According to DFT-r2SCAN, tetragonal CaPd<sub>2</sub>P<sub>2</sub> in I4/mmm has a mean atomic volume of 16.7 A^3/atom.

At the r2SCAN+rVV10 level, Ho5O5BrCl4 in P4/ncc shows a density of 6.35 g/cm^3 and an E<sub>compound</sub> − E<sub>competing</sub> phases of 41 meV atom⁻¹.

At the DFT-r2SCAN level, rhombohedral Gd<sub>2</sub>Co<sub>3</sub>Ga in R-3m shows a density of 9.16 g/cm^3, an E<sub>compound</sub> − E<sub>competing</sub> phases of 57 meV atom⁻¹, an atomisation energy per atom of 4.41 eV/atom and a density of states at the Fermi level of 0.58 per eV per atom.

According to DFT-PBE, CsScSe2 in R-3m has a net magnetization of 0.00 μ_B/atom.

At the DFT-r2SCAN level, tetragonal SnS<sub>2</sub> in I-4 shows a theoretical energy gap of 2.50 eV. In the lab, SnS2 (P-3m1) shows a band gap of 2.1 eV (n-type).

According to DFT-r2SCAN, monoclinic Na<sub>3</sub>Mn<sub>4</sub>O<sub>8</sub> in C2/m has a density of 4.28 g/cm^3 and an atomisation energy per atom of 4.61 eV/atom.

At the DFT-r2SCAN level, hexagonal TaCrP in P-62m shows a mean atomic volume of 13.4 A^3/atom.

According to DFT-r2SCAN, cubic FeCoRhGe in F-43m has a density of 9.41 g/cm^3, an E<sub>compound</sub> − E<sub>competing</sub> phases of 133 meV atom⁻¹, an atomisation energy per atom of 4.93 eV/atom and a density of states at the Fermi level of 0.59 per eV per atom.

According to r2SCAN+U, monoclinic Ca<sub>3</sub>MnO<sub>4</sub> in P2/c has a net magnetization of 0.00 μ_B/atom.

At the DFT-r2SCAN level, orthorhombic Ba<sub>3</sub>Sr<sub>2</sub>As<sub>4</sub> in Cmc2<sub>1</sub> shows a net magnetization of 0.00 μ_B/atom.

According to DFT-PBE, monoclinic Ta<sub>6</sub>Cu<sub>5</sub>Al<sub>5</sub>Si<sub>2</sub> in C2/m has an E<sub>form</sub> of -0.33 eV/atom.

At the DFT-PBE level, monoclinic LiNiFeF<sub>6</sub> in Cm shows a density of 3.81 g/cm^3, an E<sub>compound</sub> − E<sub>competing</sub> phases of 26 meV atom⁻¹ and an atomisation energy per atom of 4.21 eV/atom.